| Crystal | Method | Remark | Result |
|---|---|---|---|
| F-43m GaP(100) on Fm-3m SrTe(100) | r2SCAN+rVV10 | - | work of separation 0.51 J/m²; shortest distance across 2.72 Å; interface dipole 0.97 eV |
| cubic CaF$_2$(111) covered by cubic ScN(100) | r2SCAN+rVV10 | - | work of separation 0.86 J/m²; shortest distance across 2.23 Å; interface dipole 0.49 eV |
| cubic SiGe(110) covered by cubic GaP(110) | r2SCAN+rVV10 | - | work of separation 2.57 J/m²; shortest distance across 2.28 Å; interface dipole -0.14 eV |
| cubic ZrN(100) covered by tetragonal MoO$_2$(100) | r2SCAN+rVV10 | - | work of separation 2.19 J/m²; shortest distance across 2.05 Å; contact potential 4.06 eV |
| P63/mmc Ti3SiC2(0001) on C2/c Nb2O5(100) | r2SCAN+rVV10 | this method failed a lab check: work of separation | work of separation 4.58 J/m² |
| hexagonal NiAs(10$\bar{1}$0) covered by cubic MgAg(100) | r2SCAN+rVV10 | - | work of separation 1.80 J/m²; shortest distance across 2.48 Å; contact potential -1.59 eV |
| Ag(001) coating on CaTiO$_3$(100) | r2SCAN+rVV10 | this method failed a lab check: a work of adhesion's change between two substrates | work of separation 0.73 J/m²; work of adhesion (at most twice the metal's surface energy) 0.73 J/m²; contact angle 116 degrees |
| rhombohedral KPrO$_2$(0001) covered by cubic CdTe(110) | r2SCAN+rVV10 | - | work of separation 0.32 J/m²; shortest distance across 3.25 Å; interface dipole 2.22 eV |
| cubic SrTiO$_3$(110) covered by tetragonal WSi$_2$(110) | r2SCAN+rVV10 | this method failed a lab check: work of separation | work of separation 1.38 J/m² |
| I-42d AgInS2(103) on I-42d AgGaS2(103) | r2SCAN+rVV10 | - | work of separation 1.50 J/m²; shortest distance across 2.27 Å; interface dipole -0.57 eV |
| tetragonal CdGeAs$_2$(100) covered by cubic CaSe(100) | r2SCAN+rVV10 | - | work of separation 0.62 J/m²; shortest distance across 2.66 Å; interface dipole -0.76 eV |
| tetragonal AgAlS$_2$(101) covered by cubic PdAs$_2$(110) | r2SCAN+rVV10 | this method failed a lab check: work of separation | work of separation 0.92 J/m² |
| tetragonal Pt$_2$Si(112) covered by cubic Ta$_3$Al$_2$C(110) | r2SCAN+rVV10 | - | work of separation 4.02 J/m²; shortest distance across 2.39 Å; contact potential -1.25 eV |
| Mo(110) coating on NbC(001) | r2SCAN+rVV10 | - | work of separation 3.74 J/m²; work of adhesion (at most twice the metal's surface energy) 3.74 J/m²; contact angle 84 degrees; spacing 1.50 Å |
| orthorhombic CaNb$_2$O$_6$(010) covered by orthorhombic TiSi(110) | r2SCAN+rVV10 | this method failed a lab check: work of separation | work of separation 1.37 J/m² |
| CuAu(101) coating on tetragonal zirconia-type HfO$_2$(001) | r2SCAN+rVV10 | this method failed a lab check: a work of adhesion's change between two substrates | work of separation 0.83 J/m²; work of adhesion (at most twice the metal's surface energy) 0.83 J/m²; contact angle 114 degrees |